Formula	System	Theory	Vacuum-referenced highest occupied level of the reacted slab once any volatile product has desorbed [eV]	E_LUMO − E_vac of the slab after reaction, with any gaseous byproduct removed [eV]	net change over the step in the simulation cell's out-of-plane dipole (positive outwards, initial surface to final surface, any gas-phase product removed) [e Å]
α-cristobalite SiO2(101) slab with 4.9 single Si–OH groups per square nanometer of surface	reaction O-InMe2* + glycol → O-InMe(OCH2CH2OH)* + CH4 (co-reactant's ligand exchange; following O-H* + InMe3 → O-InMe2* + CH4; the grafted In is bonded to one O and one OH of the surface), 1.63 nm² surface cell	r2SCAN+rVV10	-6.47	-1.69	0.29